DFT results

According to r²SCAN+rVV10, trigonal Zn2HfS4 [P-3m1, no. 164] has a mass density of 4.87 g/cc and a cohesive energy of the solid of 4.40 eV per atom.
At the GGA-PBE level, cubic Sr3Ir4Sn4 [I-43m, no. 217] shows a mass density of 9.17 g/cc, an energy above the convex hull of competing phases of -31 meV/atom, a cohesive energy of the solid of 4.75 eV per atom and a density of states at the Fermi level of 0.73 per eV per atom.
At the r²SCAN level, tetragonal Li3(SO4)Cl [P4/nmm, no. 129] shows a mass density of 2.53 g/cc, an energy above the convex hull of competing phases of 20 meV/atom and a cohesive energy of the solid of 4.29 eV per atom.
At the r²SCAN level, orthorhombic SrBiO2I [Cmcm, no. 63] shows a mass density of 6.48 g/cc, an energy above the convex hull of competing phases of -95 meV/atom and a cohesive energy of the solid of 4.22 eV per atom.
At the r²SCAN level, monoclinic MgWO4·H2O [C2/c, no. 15] shows a mass density of 4.44 g/cc, an energy above the convex hull of competing phases of 34 meV/atom and a cohesive energy of the solid of 5.26 eV per atom.
At the r²SCAN+rVV10 level, rhombohedral Ba11Te3S6F4 [R-3m, no. 166] shows a mass density of 4.71 g/cc, an energy above the convex hull of competing phases of 42 meV/atom and a cohesive energy of the solid of 5.01 eV per atom.
According to r²SCAN, hexagonal LiRaAl4O6N [P63mc, no. 186] has a mass density of 4.73 g/cc, an energy above the convex hull of competing phases of 47 meV/atom and a cohesive energy of the solid of 5.91 eV per atom.
At the r²SCAN level, NaLaO2 [R-3m] shows a mass density of 5.02 g/cc, an energy above the convex hull of competing phases of 50 meV/atom and a cohesive energy of the solid of 5.51 eV per atom.